First-principles data

Within r²SCAN, a (010)-oriented surface of Cu4O(PO4)2 (P-1, No. 2) is found to have a DFT-r2SCAN adsorption energy of atomic hydrogen of -0.28 eV. Within r²SCAN, the (221) surface of Cr3Au5 (Cmmm) is found to have a DFT-r2SCAN adsorption energy of atomic hydrogen of -0.30 eV, an adsorption energy of CO calculated with the r²SCAN functional of -1.11 eV and a r2SCAN adsorption energy of H relative to that of CO of 0.81 eV. Within r²SCAN, Hf5O2 (C2/c, No. 15) is found to have a DFT-r2SCAN adsorption energy of atomic hydrogen of -1.18 eV. Within r²SCAN, a (201)-oriented surface of Ni3O4 (Cmmm, No. 65) (slab: large) is found to have a DFT-r2SCAN adsorption energy of atomic hydrogen of -1.54 eV, an adsorption energy of CH3 calculated with the r²SCAN functional of -0.30 eV and a r2SCAN adsorption energy of H relative to that of CH3 of -1.23 eV.